Relaxed structures from a DFT study of the etch step (*O)3SiF + HCl(g) + NH3(g) → (*O)2SiClF + *OH + NH3(g) (HCl breaking the Si-O back bond, with NH3 as the proton's relay) on α-cristobalite SiO2(101) with 4.9 single silanols per nm²

They can include metastable forms, forms that only their symmetry keeps from distorting, and reference structures, such as a clean host or a free molecule. Many lattices were held, and may come from another functional. Learned potentials proposed many of the starting structures, and made any amorphous part.

A slab (1 Cl, 1 F, 19 H, 1 N, 63 O and 32 Si atoms), relaxed in r2SCAN+rVV10 with the first 40 atoms held:
117
Lattice="12.8567 0 0 -2.0524 12.6918 0 0 0 25" pbc="T T F"
H 7.08 2.814 6
H 3.353 5.987 6
H -0.375 9.16 6
H 8.755 12.333 6
H 1.73 0.184 6.474
H 10.859 3.357 6.474
H 7.132 6.53 6.474
H 3.405 9.703 6.474
O 5.86 1.102 7.332
O 2.133 4.275 7.332
O 11.262 7.448 7.332
O 7.535 10.621 7.332
Si 6.589 2.542 7.355
Si 2.862 5.715 7.355
Si -0.866 8.888 7.355
Si 8.264 12.061 7.355
Si 2.254 0.295 7.843
O 9.267 0.518 7.774
Si 11.383 3.467 7.843
O 5.539 3.691 7.774
Si 7.656 6.64 7.843
O 1.812 6.864 7.774
Si 3.929 9.813 7.843
O 10.941 10.037 7.774
O 0 2.816 7.898
O 9.129 5.989 7.898
O 5.402 9.162 7.898
O 1.675 12.335 7.898
Si 5.232 0.017 8.345
O 2.383 1.84 8.29
Si 1.505 3.19 8.345
O 11.512 5.013 8.29
Si 10.634 6.363 8.345
O 7.785 8.186 8.29
Si 6.907 9.536 8.345
O 4.058 11.358 8.29
O 7.806 2.577 8.414
O 4.078 5.75 8.414
O 0.351 8.923 8.414
O 9.481 12.096 8.414
Si 9.108 1.72 8.844
Si 10.777 11.234 8.849
O 10.407 2.68 8.868
Si 5.375 4.891 8.851
O 6.683 5.842 8.868
Si 1.655 8.067 8.851
O 2.954 9.027 8.866
O -0.776 12.192 8.866
O 5.295 0.654 9.825
O 1.509 3.846 9.825
O 10.618 6.973 9.838
O 6.919 10.208 9.809
O 8.953 1.114 10.334
O 5.149 4.299 10.335
O 10.566 10.629 10.331
O 1.501 7.497 10.354
Si 4.663 0.395 11.281
O 0.178 2.173 11.315
Si 0.939 3.604 11.313
O 5.699 8.468 11.316
Si 6.369 9.937 11.299
O 1.823 11.677 11.252
Si 10.085 6.81 11.352
O 9.317 5.395 11.514
O 3.638 1.589 11.625
O 9.074 8.009 11.715
O 5.286 11.08 11.691
Si 9.493 1.321 11.842
Si 5.747 4.456 11.833
O -0.081 4.774 11.753
Si -1.698 10.816 11.826
O 7.222 3.796 11.893
Si 2.087 7.693 11.855
O -0.231 10.153 11.934
O 3.566 7.08 12.007
O 10.964 0.689 12.072
O 9.625 2.881 12.232
O 5.914 6.006 12.241
O -1.522 12.392 12.154
Si 12.514 1.038 12.341
O 11.358 6.903 12.34
O 2.178 9.256 12.269
O 7.59 10.082 12.336
Si 1.276 10.59 12.316
O 5.835 0.411 12.399
O 2.157 3.631 12.372
Si 8.699 4.205 12.409
Si 5.103 7.4 12.388
O 8.454 0.562 12.82
Si 3.439 2.73 12.757
O 4.753 3.668 12.844
Si -0.241 6.001 12.803
O 1.091 6.907 12.849
Si 8.837 9.175 12.827
Si 5.121 12.276 12.758
O 10.166 10.109 12.883
O 1.38 11.318 13.774
O -0.176 1.576 13.882
O 5.214 7.987 13.888
O 8.692 4.506 13.999
H 0.741 1.701 14.174
O 3.04 2.022 14.172
H 6.098 8.161 14.242
F 4.938 11.684 14.207
O -0.539 5.418 14.29
O 8.377 8.598 14.254
H 3.46 1.175 14.363
H 8.996 5.337 14.454
H 1.505 10.754 14.542
H 9.961 3.507 14.818
H 11.657 5.971 14.809
H 8.955 7.986 14.77
H 11.286 2.406 14.91
H 11.534 4.054 14.895
N 10.891 3.297 15.235
Cl 10.012 6.523 15.735
H 10.823 3.339 16.247

A slab (1 F, 15 H, 63 O and 32 Si atoms), relaxed in r2SCAN+rVV10 with the first 40 atoms held:
111
Lattice="12.8567 0 0 -2.0524 12.6918 0 0 0 25" pbc="T T F"
H 7.08 2.814 6
H 3.353 5.987 6
H -0.375 9.16 6
H 8.755 12.333 6
H 1.73 0.184 6.474
H 10.859 3.357 6.474
H 7.132 6.53 6.474
H 3.405 9.703 6.474
O 5.86 1.102 7.332
O 2.133 4.275 7.332
O 11.262 7.448 7.332
O 7.535 10.621 7.332
Si 6.589 2.542 7.355
Si 2.862 5.715 7.355
Si -0.866 8.888 7.355
Si 8.264 12.061 7.355
Si 2.254 0.295 7.843
O 9.267 0.518 7.774
Si 11.383 3.467 7.843
O 5.539 3.691 7.774
Si 7.656 6.64 7.843
O 1.812 6.864 7.774
Si 3.929 9.813 7.843
O 10.941 10.037 7.774
O 0 2.816 7.898
O 9.129 5.989 7.898
O 5.402 9.162 7.898
O 1.675 12.335 7.898
Si 5.232 0.017 8.345
O 2.383 1.84 8.29
Si 1.505 3.19 8.345
O 11.512 5.013 8.29
Si 10.634 6.363 8.345
O 7.785 8.186 8.29
Si 6.907 9.536 8.345
O 4.058 11.358 8.29
O 7.806 2.577 8.414
O 4.078 5.75 8.414
O 0.351 8.923 8.414
O 9.481 12.096 8.414
Si 9.107 1.722 8.849
Si 1.65 8.065 8.849
Si 10.78 11.239 8.847
O 10.409 2.677 8.866
Si 5.375 4.892 8.851
O 6.681 5.845 8.867
O 2.955 9.02 8.867
O -0.772 12.191 8.867
O 5.277 0.644 9.831
O 1.519 3.836 9.824
O 10.68 6.992 9.828
O 6.927 10.15 9.844
O 8.926 1.15 10.349
O 5.152 4.311 10.342
O 1.441 7.493 10.343
O 10.569 10.655 10.339
O 9.219 5.333 11.25
O 1.792 11.651 11.24
Si 4.626 0.376 11.278
O 0.143 2.148 11.272
Si 0.897 3.581 11.29
Si 10.035 6.731 11.279
O 5.535 8.451 11.287
Si 6.306 9.871 11.306
O 3.603 1.569 11.63
O 9.018 7.944 11.611
O -0.132 4.768 11.662
O 5.292 11.073 11.69
Si -1.738 10.852 11.847
Si 9.454 1.353 11.868
Si 5.689 4.47 11.861
Si 1.972 7.664 11.862
O 7.165 3.83 11.991
O 3.434 7.002 12.018
O -0.274 10.196 12.009
O 10.917 0.712 12.07
O -1.602 12.409 12.239
O 9.563 2.911 12.277
Si 8.682 4.26 12.346
O 5.827 6.026 12.284
O 2.12 9.225 12.271
Si 1.256 10.585 12.337
O 5.795 0.377 12.401
Si 12.457 1.088 12.378
O 2.093 3.604 12.376
O 11.186 6.734 12.409
Si 4.956 7.388 12.375
O 7.474 9.869 12.43
O 8.409 0.57 12.823
Si 3.381 2.711 12.761
O 4.679 3.674 12.841
Si -0.328 5.908 12.805
O 0.932 6.918 12.839
Si 8.837 9.067 12.759
O 10.094 10.077 12.838
Si 5.097 12.27 12.752
O 8.873 4.86 13.843
O 1.404 11.28 13.808
O -0.271 1.709 13.868
O 5.002 8.019 13.866
H 8.585 5.764 14.02
H 0.618 1.881 14.205
O 3.018 2.008 14.182
H 5.851 8.27 14.244
O 8.624 8.315 14.195
F 4.905 11.648 14.192
H 3.367 1.122 14.336
O -0.459 5.288 14.289
H 2 10.849 14.428
H 11.668 4.681 14.451
H 9.304 8.437 14.862

A slab (1 Cl, 1 F, 19 H, 1 N, 63 O and 32 Si atoms), relaxed in r2SCAN+rVV10 with the first 40 atoms held:
117
Lattice="12.8567 0 0 -2.0524 12.6918 0 0 0 25" pbc="T T F"
H 7.08 2.814 6
H 3.353 5.987 6
H -0.375 9.16 6
H 8.755 12.333 6
H 1.73 0.184 6.474
H 10.859 3.357 6.474
H 7.132 6.53 6.474
H 3.405 9.703 6.474
O 5.86 1.102 7.332
O 2.133 4.275 7.332
O 11.262 7.448 7.332
O 7.535 10.621 7.332
Si 6.589 2.542 7.355
Si 2.862 5.715 7.355
Si -0.866 8.888 7.355
Si 8.264 12.061 7.355
Si 2.254 0.295 7.843
O 9.267 0.518 7.774
Si 11.383 3.467 7.843
O 5.539 3.691 7.774
Si 7.656 6.64 7.843
O 1.812 6.864 7.774
Si 3.929 9.813 7.843
O 10.941 10.037 7.774
O 0 2.816 7.898
O 9.129 5.989 7.898
O 5.402 9.162 7.898
O 1.675 12.335 7.898
Si 5.232 0.017 8.345
O 2.383 1.84 8.29
Si 1.505 3.19 8.345
O 11.512 5.013 8.29
Si 10.634 6.363 8.345
O 7.785 8.186 8.29
Si 6.907 9.536 8.345
O 4.058 11.358 8.29
O 7.806 2.577 8.414
O 4.078 5.75 8.414
O 0.351 8.923 8.414
O 9.481 12.096 8.414
Si 9.108 1.72 8.841
Si 5.373 4.891 8.85
O 10.407 2.679 8.868
O 6.683 5.84 8.868
Si 1.654 8.066 8.853
O 2.954 9.026 8.865
Si 10.778 11.237 8.852
O -0.774 12.192 8.866
O 5.29 0.651 9.827
O 1.531 3.842 9.821
O 10.63 6.975 9.837
O 6.917 10.193 9.82
O 8.941 1.109 10.328
O 5.139 4.298 10.333
O 10.567 10.662 10.346
O 1.489 7.498 10.355
Si 4.656 0.39 11.281
O 0.169 2.168 11.284
Si 0.929 3.602 11.294
Si 10.075 6.803 11.342
O 5.658 8.468 11.317
Si 6.355 9.924 11.307
O 1.825 11.666 11.256
O 9.273 5.401 11.464
O 3.625 1.579 11.626
O -0.091 4.782 11.683
O 9.074 8.014 11.695
O 5.29 11.084 11.702
Si 9.479 1.329 11.832
Si 5.722 4.456 11.835
Si -1.714 10.844 11.85
O 7.195 3.794 11.901
Si 2.05 7.678 11.868
O 3.532 7.068 12.024
O -0.247 10.185 11.963
O 10.948 0.701 12.068
O 9.608 2.893 12.206
O 5.889 6.006 12.244
O -1.55 12.415 12.218
Si 12.491 1.072 12.344
O 2.145 9.241 12.288
Si 1.271 10.593 12.331
O 5.829 0.412 12.4
O 2.13 3.617 12.376
Si 8.68 4.215 12.376
O 11.317 6.858 12.368
Si 5.069 7.396 12.391
O 7.563 10.042 12.365
O 8.444 0.58 12.822
Si 3.416 2.721 12.757
O 4.725 3.668 12.842
Si -0.269 5.949 12.801
O 1.047 6.888 12.849
Si 8.837 9.156 12.829
Si 5.117 12.285 12.762
O 10.144 10.117 12.887
O 1.401 11.326 13.785
O -0.232 1.689 13.864
O 5.185 7.984 13.892
O 8.697 4.525 13.967
H 0.678 1.858 14.156
O 3.026 2.011 14.173
O -0.546 5.263 14.235
H 6.071 8.138 14.25
F 4.944 11.708 14.219
H 3.399 1.136 14.333
O 8.415 8.546 14.257
H 9.016 5.346 14.435
H 1.587 10.767 14.545
H 9.85 3.529 14.731
H 11.388 2.754 14.755
H 11.675 5.775 14.8
H 9.004 7.944 14.764
N 10.626 3.152 15.333
Cl 10.036 6.413 15.794
H 10.964 3.965 15.858
H 10.261 2.445 15.966

A slab (1 F, 15 H, 63 O and 32 Si atoms), relaxed in r2SCAN+rVV10 with the first 40 atoms held:
111
Lattice="12.8567 0 0 -2.0524 12.6918 0 0 0 25" pbc="T T F"
H 7.08 2.814 6
H 3.353 5.987 6
H -0.375 9.16 6
H 8.755 12.333 6
H 1.73 0.184 6.474
H 10.859 3.357 6.474
H 7.132 6.53 6.474
H 3.405 9.703 6.474
O 5.86 1.102 7.332
O 2.133 4.275 7.332
O 11.262 7.448 7.332
O 7.535 10.621 7.332
Si 6.589 2.542 7.355
Si 2.862 5.715 7.355
Si -0.866 8.888 7.355
Si 8.264 12.061 7.355
Si 2.254 0.295 7.843
O 9.267 0.518 7.774
Si 11.383 3.467 7.843
O 5.539 3.691 7.774
Si 7.656 6.64 7.843
O 1.812 6.864 7.774
Si 3.929 9.813 7.843
O 10.941 10.037 7.774
O 0 2.816 7.898
O 9.129 5.989 7.898
O 5.402 9.162 7.898
O 1.675 12.335 7.898
Si 5.232 0.017 8.345
O 2.383 1.84 8.29
Si 1.505 3.19 8.345
O 11.512 5.013 8.29
Si 10.634 6.363 8.345
O 7.785 8.186 8.29
Si 6.907 9.536 8.345
O 4.058 11.358 8.29
O 7.806 2.577 8.414
O 4.078 5.75 8.414
O 0.351 8.923 8.414
O 9.481 12.096 8.414
Si 9.107 1.722 8.849
Si 1.65 8.065 8.849
Si 10.78 11.239 8.847
O 10.409 2.676 8.866
Si 5.375 4.892 8.851
O 6.681 5.845 8.867
O 2.955 9.02 8.867
O -0.772 12.191 8.867
O 5.278 0.646 9.83
O 1.519 3.836 9.824
O 10.678 6.992 9.828
O 6.926 10.149 9.844
O 8.924 1.148 10.348
O 5.152 4.311 10.342
O 1.441 7.491 10.342
O 10.572 10.654 10.339
O 1.797 11.648 11.236
Si 4.626 0.375 11.276
O 0.143 2.147 11.272
Si 0.897 3.581 11.29
O 9.22 5.332 11.251
Si 10.035 6.731 11.279
O 5.537 8.449 11.288
Si 6.307 9.87 11.307
O 3.601 1.565 11.629
O 9.018 7.944 11.613
O -0.131 4.767 11.663
O 5.291 11.07 11.692
Si -1.737 10.853 11.848
Si 9.454 1.351 11.866
Si 5.69 4.468 11.861
Si 1.974 7.662 11.861
O 7.166 3.828 11.991
O 3.435 7 12.016
O -0.272 10.198 12.012
O 10.917 0.708 12.065
O -1.601 12.409 12.24
O 9.565 2.908 12.275
Si 8.684 4.257 12.345
O 5.828 6.023 12.286
O 2.124 9.224 12.268
Si 1.26 10.584 12.336
O 5.796 0.377 12.399
Si 12.456 1.088 12.376
O 2.094 3.601 12.377
O 11.188 6.736 12.408
Si 4.957 7.386 12.376
O 7.474 9.868 12.431
O 8.411 0.567 12.823
Si 3.382 2.708 12.761
O 4.68 3.671 12.84
Si -0.327 5.909 12.805
O 0.934 6.916 12.84
Si 8.837 9.068 12.762
O 10.096 10.077 12.837
Si 5.097 12.269 12.751
O 8.876 4.854 13.844
O 1.408 11.277 13.807
O -0.277 1.709 13.866
O 5.001 8.017 13.867
H 8.569 5.749 14.027
H 0.61 1.891 14.204
O 3.022 2.005 14.183
H 5.849 8.267 14.247
O 8.623 8.325 14.201
F 4.899 11.65 14.192
H 3.358 1.113 14.33
O -0.463 5.291 14.29
H 2.048 10.878 14.404
H 11.654 4.697 14.453
H 9.327 8.412 14.849
